- aqueous cleavage of the Si-Si bond of Si(NH2)3-SiH3 (a cluster model of silicon-rich nitride) by HF2⁻, 3 further explicit waters, etchant at 1 mol/L, associative path: r2SCAN-D4/SMD//B3LYP-D4 (remark: this method missed its lab check; the change with temperature is unreliable; probably overstates the barrier, as another protonated group would leave first; a lower path may exist) log10 of the pseudo-first-order Eyring rate constant per bond in s⁻¹ at 80 °C and 1 mol/L etchant 3.3
- water attack on cluster-modeled ScN (ScF2(H2O)-NHSc(OH)2(H2O)) with Sc-N bond rupture in aqueous solution, 3 further explicit waters, in pure water, hydrolysis: ωB97M-V/C-PCM//B3LYP-D4 (remark: this method missed its lab check; the change with temperature is unreliable; the metal has fewer neighbors than in many solids, so may react far more easily than its film; the metal may hold too few waters; ωB97M-V's barriers on metals are below measured ones; forms with a further bridge, which can be much lower, were left out) log10 of the Eyring rate constant per bond (s⁻¹) in pure water at 80 °C 6.8, log10 of the Eyring rate constant per bond (s⁻¹) in pure water at 160 °C 8.1
- the aqueous cleavage of the Ga-N bond of GaCl2(H2O)-NHGa(OH)2(H2O) (a cluster model of GaN) by acid hydrolysis with H3O⁺, 3 further explicit waters, etchant at 1 mol/L, hydrolysis: r2SCAN-D4/SMD//B3LYP-D4 (remark: this method missed its lab check; the change with temperature is unreliable; the metal has fewer neighbors than in many solids, so may react far more easily than its film; the metal may hold too few waters; ωB97M-V's barriers on metals are below measured ones; forms with a further bridge, which can be much lower, were left out) log10 of the pseudo-first-order Eyring rate constant per bond in s⁻¹ at 80 °C and 1 mol/L etchant 2.4, log10 of the pseudo-first-order Eyring rate constant per bond in s⁻¹ at 160 °C and 1 mol/L etchant 2.8
- the aqueous cleavage of the Si-Ge bond of Si(SiH3)2(OH)-GeH3 (a cluster model of SiGe) by OH⁻, 3 further explicit waters, etchant at 1 mol/L, associative path: ωB97M-V/C-PCM//B3LYP-D4 (remark: this method missed its lab check; the change with temperature is unreliable; ωB97M-V's barriers for Ge and SiGe are far above those from measured etch rates) log10 of the pseudo-first-order Eyring rate constant per bond in s⁻¹ at 80 °C and 1 mol/L etchant 5.1